Computed values

We ran r²SCAN on HSE06 geometries on the (V_{C}–B_{Si}) defect complex in 4H-silicon carbide (4H polytype, charge 0, spin 1/2, on the hexagonal site of C and the quasi-cubic site of Si, about Cs symmetry, nucleus: C with 4 Si at 1.88 Å, 1.88 Å from the atom with the most spin, mean of 2 alike) (remark: in a test radical the isotropic part was over 25% off the all-electron value) and found that its A_iso(¹³C) is 15.5 MHz and its ¹³C anisotropic hyperfine parameter b (A∥ = a + 2b) is 3.42 MHz.